According to HSE06, Cs2TlIrF6 in Fm-3m has a calculated least direct gap of 4.22 eV.
According to r2SCAN, rock salt PaAs has a lowest plasma frequency of any direction of 2.44 eV, a highest plasma frequency of any direction of 2.44 eV, a root-mean-square Fermi velocity of 2.58 10⁵ m/s, a resistivity times mean free path of 25.1 10⁻¹⁶ Ω m², a resistivity times mean free path, along the best axis of 25.1 10⁻¹⁶ Ω m² and a resistivity times mean free path, along the worst axis of 25.1 10⁻¹⁶ Ω m².
According to r²SCAN+rVV10, NaCu2S2 in Pnnm has a calculated band gap of 0.00 eV.
According to r²SCAN+rVV10, antiperovskite Ti3TlN has a density of 8.15 g/cm³, a cohesive energy of 5.29 eV/atom and a states at Fermi level of 0.455 per eV per atom.
At the phonons alone in r²SCAN, at 300 K level, LiNi2Sn3 in P-6m2 shows a mean free path of electrons at 300 K in r2SCAN of 11.4 nm.
At the r2SCAN level, Ba3FeN3 in P63/m shows a largest atomic moment of 1.56 μB, a magnetisation of 0.00 T and a lead of parallel spins over the best other order of -53 meV per magnetic atom.
At the r2SCAN level, MgBe2F6 in C2 shows a volume of 17.1 Å³/atom.
According to r²SCAN+rVV10, Cs4ZrTe3Se in R3c has a net magnetic moment of 0.00 μB/atom.
According to r²SCAN+rVV10, BiSeI in Cmc21 has a density of 6.38 g/cm³, an energy above competing phases of 30 meV/atom and a cohesive energy of 2.70 eV/atom. Experiment gives BiSeI (Pnma) a density of 7.16 g/cm³ (298 K, X-ray).
According to Boltzmann equation in PET-MAD (on a structure that the potential relaxed and DFT didn't), KMgScF6 in F-43m (temperature: 300) has a free path beyond which half of the heat is carried at 300 K by the Boltzmann equation in a learned potential of 4.1 nm.
At the r²SCAN, averaged at 300 K level, NaLi2Zn3Sb3 in P3m1 shows a mean hole mass of 0.26 mₑ.
At the r²SCAN+rVV10 level, InSeBr in P3m1 shows a calculated band gap of a free layer of 1.94 eV.